r²SCAN predicts that the (110) surface of Ti5Mo (P-1) (10.5 Å film) has a density of electronic states g(E) within roughly 0.2 eV on either side of the Fermi level of 1.389 states/eV per atom.
r²SCAN gives a (10-11) film of MgZr2 (about 14 Å thick, with Ca for the outermost Mg) a density of electronic states g(E) within roughly 0.2 eV on either side of the Fermi level of 1.002 states/eV per atom.
r2SCAN+rVV10 gives Mo1 Ni2 Zn1(1 1 0) surface (P4/mmm) (9.3 Å film) a density of electronic states g(E) within roughly 0.2 eV on either side of the Fermi level of 0.722 states/eV per atom.
PBEsol gives Au2 Bi2 In1 Sb1(112̄0) surface (R3m) (7.1 Å film) (remark: doubtful) a density of electronic states g(E) within roughly 0.2 eV on either side of the Fermi level of 0.439 states/eV per atom.
HSE06 predicts that Cr1 Ni5(101̄0) surface (P6̄2m) (14.7 Å film) has a density of electronic states g(E) within roughly 0.2 eV on either side of the Fermi level of 0.237 states/eV per atom, a spin polarization near the Fermi level of -12.63 % and a largest atomic spin magnetic moment of 3.252 μB.
PBEsol gives Co1 Fe2 Pt1(1 0 0) surface (I4̄m2) (3.6 Å film) a density of electronic states g(E) within roughly 0.2 eV on either side of the Fermi level of 1.095 states/eV per atom, a spin polarization near the Fermi level of -59.13 % and a largest atomic spin magnetic moment of 2.944 μB.
OFR2 gives Al2 Pd1 Zr2 (P4/mbm) a density of electronic states g(E) within roughly 0.2 eV on either side of the Fermi level of 0.454 states/eV per atom.
SG4 gives Al6 Au2 Pd1(1 0 0) surface (Immm) (8.5 Å film) a density of electronic states g(E) within roughly 0.2 eV on either side of the Fermi level of 0.442 states/eV per atom.
PBEsol predicts that Ag2 Al2 Sr1(1 0 0) surface (I4/mmm) (4.3 Å film) (remark: doubtful) has a density of electronic states g(E) within roughly 0.2 eV on either side of the Fermi level of 0.753 states/eV per atom.
HSE06 predicts that the (10-10) surface of V2ZnN (P63/mmc) (7.4 Å film) has a density of electronic states g(E) within roughly 0.2 eV on either side of the Fermi level of 0.511 states/eV per atom.
SG4 predicts that Al1 Hf1 N1 Ti2(1 1 0) surface (Cmcm) (8.9 Å film) has a density of electronic states g(E) within roughly 0.2 eV on either side of the Fermi level of 0.948 states/eV per atom.
HSE06 gives Ir1 P1 Zr2 (P2₁/m) a density of electronic states g(E) within roughly 0.2 eV on either side of the Fermi level of 0.475 states/eV per atom.
SOGGA predicts that Ti1 V2(101̄0) surface (P6₃/mmc) (4.3 Å film) has a density of electronic states g(E) within roughly 0.2 eV on either side of the Fermi level of 1.514 states/eV per atom.
HSE06 gives a (100) film of Ir3Co (about 8 Å thick, with Fe for the outermost Co) a density of electronic states g(E) within roughly 0.2 eV on either side of the Fermi level of 0.564 states/eV per atom and a largest atomic spin magnetic moment of 3.609 μB.
r²SCAN gives the (100) surface of TaPt2Ni (Pmmn) (6.6 Å film) a density of electronic states g(E) within roughly 0.2 eV on either side of the Fermi level of 0.428 states/eV per atom.
optB88-vdW gives C1 Mo2 N1 Ta2(112̄0) surface (P3̄m1) (9.3 Å film) a density of electronic states g(E) within roughly 0.2 eV on either side of the Fermi level of 0.607 states/eV per atom.
vdW-DF-C09 predicts that Au3 In2 Pd2(1 0 0) surface (C2/m) (8.6 Å film) (remark: doubtful) has a density of electronic states g(E) within roughly 0.2 eV on either side of the Fermi level of 0.401 states/eV per atom.
r2SCAN+D3(BJ) gives the (101) surface of Sn4SbAs2 (I-42m) (5.2 Å film) a density of electronic states g(E) within roughly 0.2 eV on either side of the Fermi level of 0.516 states/eV per atom.
r²SCAN gives a (101) slab of Mn2 Ta1 Ti3 (about 11 Å thick (on the ordered crystal's own axes), with Cu for the outermost Mn) a density of electronic states g(E) within roughly 0.2 eV on either side of the Fermi level of 0.930 states/eV per atom.
r2SCAN+SOC gives Au1 P1 Sr1(1 0 0) surface (I4̄m2) (6.4 Å film) a density of electronic states g(E) within roughly 0.2 eV on either side of the Fermi level of 0.554 states/eV per atom.
r2SCAN+SOC predicts that ordered Pt₂Ge₀.₂Si₀.₈(1 0 0) surface (C2/m) (10.2 Å film) has a density of electronic states g(E) within roughly 0.2 eV on either side of the Fermi level of 0.348 states/eV per atom.
HSE06 gives Rh4 Sc4 Y5(1 0 1) surface (I4/m) (11.8 Å film) a density of electronic states g(E) within roughly 0.2 eV on either side of the Fermi level of 0.559 states/eV per atom.
HSE06 gives Co3 Fe1 Ni3(101̄0) surface (P6₃/m) (11.3 Å film) a density of electronic states g(E) within roughly 0.2 eV on either side of the Fermi level of 0.158 states/eV per atom, a spin polarization near the Fermi level of 7.07 % and a largest atomic spin magnetic moment of 3.333 μB.
HSE06 predicts that Ca1 Sc1 Se2(101̄0) surface (R3̄m) (4.5 Å film) has a density of electronic states g(E) within roughly 0.2 eV on either side of the Fermi level of 0.434 states/eV per atom.